Computed values

K2SbNbO6 in P4/mmm, no. 123, -2.4% equibiaxial strain in (001), other strain components zero
functional: PBEsol
computed energy gap: 1.17 eV

NiSi2 in Fm-3m, at 4 GPa
functional: PBE
remark: without LO-TO splitting
highest optical phonon frequency at Γ: 330 cm^-1

NbPtSe2Te2 in P2/m, no. 10
functional: rev-vdW-DF2
average volume per atom: 25.2 A^3/atom

TiZrSe2Te2, two-dimensional crystal
functional: MS2
remark: doubtful
work function Φ: 4.98 eV

CoNiSi4 in R-3m, no. 166, +1% isotropic strain within the (10-10) plane
functional: revPBE
computed energy gap: 0.00 eV

TiN, +3% [001] uniaxial strain
functional: PBE
remark: without LO-TO splitting
highest optical phonon frequency at Γ: 514 cm^-1

ZnSO4 in F-43m, no. 216
functional: HSE06@PBE
computed energy gap: 6.47 eV

AlCNi3 in Pm-3m, no. 221
functional: r2SCAN
remark: without LO-TO splitting
highest optical phonon frequency at Γ: 659 cm^-1